First-principles data

Measurements on Fe (Im-3m) find a mean surface energy of 2.1 J/m² (generally measured just below the melting point). r²SCAN predicts that the (0001) surface of hcp Fe in P63/mmc (9.6 Å film) (remark: doubtful: it includes the strain energy of another functional's geometry) has a surface energy γ of 3.2 J m⁻².
DFT-LDA predicts that the (101) NiCoSi4 surface in P4/mmm, No. 123 (6.2 Å film) (remark: doubtful: it includes the strain energy of another functional's geometry) has a surface energy γ of 1.6 J m⁻².
GGA-PBEsol gives the (001) wolframite-type scandium orthotantalate surface (7.7 Å film) (remark: doubtful: it includes the strain energy of another functional's geometry) a surface energy γ of 1.5 J m⁻².
GGA-PBE gives the (001) rocksalt zirconium(III) nitride surface in Fm-3m, No. 225 (6.9 Å film) a surface energy γ of 1.4 J m⁻².
GGA-PBEsol gives the (100) GaIn4Te5 surface in C2/m, No. 12 (6.2 Å film) a surface energy γ of 0.4 J m⁻².
PET-MAD-S 1.6 (machine-learned potential) predicts that the (111) facet of rubidium hexabromoantimonate(IV) (Rb2SbBr6) in Fm-3m, No. 225 (18.4 Å film) has a surface energy γ of 0.1 J m⁻².
PET-OMat-S (machine-learned potential) gives the (010) surface of NiCuAl in Cm (4.1 Å film) a surface energy γ of 1.8 J m⁻².
In the lab, CdO (Fm-3m) shows a mean surface energy of 0.5 J/m² (rough surface enthalpy from heat of dissolution of powder, heat of solution calorimetry). r2SCAN+D3(BJ) predicts that the (001) surface of CdO in Fm-3m (11.8 Å film) (remark: doubtful: it includes the strain energy of another functional's geometry) has a surface energy γ of 1.0 J m⁻².
GGA-PBE predicts that the (100) MnP-type vanadium(II) sulfide surface (5.8 Å film) has a surface energy γ of 0.9 J m⁻².
GGA-PBE predicts that the (010) facet of dicadmium stannate (Cd2SnO4) in Pbam, No. 55 (14.9 Å film) (remark: doubtful: it includes the strain energy of another functional's geometry) has a surface energy γ of 0.9 J m⁻².
GGA-PBEsol predicts that the (001) Pd3Ti2 surface in Cmcm, No. 63 (9.1 Å film) has a surface energy γ of 1.8 J m⁻².
GGA-PBEsol predicts that the (010) surface of CoAs2 in P21/c (5.8 Å film) has a surface energy γ of 1.4 J m⁻².
PET-OMat-S (machine-learned potential) predicts that the (10-10) facet of chromic fluoride (CrF3) in R-3c, No. 167 (5.7 Å film) has a surface energy γ of 1.1 J m⁻².
Experiment gives Fe2O3 (haematite, R-3c) a mean surface energy of 1.357 J/m² (surface free energy in vacuo). vdW-DF-C09 gives the (10-11) facet of diiron trioxide (Fe2O3) in R-3c, No. 167 (7.8 Å film) (remark: doubtful: it includes the strain energy of another functional's geometry) a surface energy γ of 2.1 J m⁻².
GGA-PBEsol gives the (010) surface of PtNiGeSi in Pmc21 (11.9 Å film) (remark: doubtful: it includes the strain energy of another functional's geometry) a surface energy γ of 2.1 J m⁻².
GGA-PBEsol gives the (001) scheelite-type zirconium orthogermanate surface (7.9 Å film) a surface energy γ of 1.1 J m⁻².
GGA-PBE predicts that the (110) ZrHfN2 surface in P4/mmm, No. 123 (4.6 Å film) has a surface energy γ of 1.5 J m⁻².
PBEsol+D3(BJ) predicts that the (11-20) AlBN2 surface in P3m1, No. 156 (8.6 Å film) (remark: doubtful: it includes the strain energy of another functional's geometry) has a surface energy γ of 1.4 J m⁻².
GGA-PBEsol gives the (010) surface of CaHfSi2 in Amm2 (10.0 Å film) (remark: doubtful: it includes the strain energy of another functional's geometry) a surface energy γ of 1.8 J m⁻².
RPBE predicts that the (100) monoclinic gallium sesquioxide surface (18.2 Å film) (remark: doubtful: it includes the strain energy of another functional's geometry) has a surface energy γ of 0.3 J m⁻².
In the lab, the (110) surface of GaP (F-43m) shows a surface energy of 1.9 J/m² (zinc-blende, (110) face). WC predicts that the (110) zincblende gallium monophosphide surface (5.8 Å film) (remark: doubtful: it includes the strain energy of another functional's geometry) has a surface energy γ of 1.0 J m⁻².
PBE+D4 predicts that the (001) B1 aluminium nitride surface (22.2 Å film) (remark: doubtful: it includes the strain energy of another functional's geometry) has a surface energy γ of 2.0 J m⁻².
MACE-MPA-0 (machine-learned potential) gives the (110) WHf surface in Pm-3m, No. 221 (7.0 Å film) a surface energy γ of 2.3 J m⁻².
Measurements on Si3N4 (phase not stated) find a mean surface energy of 1.8 J/m² (clean powder surface). SevenNet-0+D3(BJ) (machine-learned potential) gives the (0001) β-trisilicon tetranitride surface (7.3 Å film) a surface energy γ of 3.0 J m⁻².
GGA-PBEsol gives the (010) surface of TiIrSi2 in P21/m (8.0 Å film) a surface energy γ of 1.6 J m⁻².
As measured, MgO (Fm-3m) has a mean surface energy of 1 J/m² (298 K). PBEsol+D3(BJ) predicts that the (110) surface of MgO in Fm-3m (7.5 Å film) has a surface energy γ of 3.1 J m⁻².
GGA-PBE predicts that the (010) surface of PdNiGe2 in P21/m (5.3 Å film) has a surface energy γ of 1.1 J m⁻².
r2SCAN+rVV10 predicts that the (100) surface of LaNi2B2C in I4/mmm (3.8 Å film) (remark: doubtful: it includes the strain energy of another functional's geometry) has a surface energy γ of 2.0 J m⁻².
GGA-PBEsol predicts that the (110) CrTiH surface in Amm2, No. 38 (8.7 Å film) (remark: doubtful) has a surface energy γ of 2.5 J m⁻².
GGA-PBEsol predicts that the (001) B20 nickel monosilicide surface (8.9 Å film) has a surface energy γ of 1.1 J m⁻².
PET-OMat-S (machine-learned potential) gives the (100) SnMg2SiN4 surface in I-4, No. 82 (4.7 Å film) a surface energy γ of 1.5 J m⁻².
GGA-PBEsol gives the (101) beta-Zn2BaAs2 surface (7.8 Å film) a surface energy γ of 0.6 J m⁻².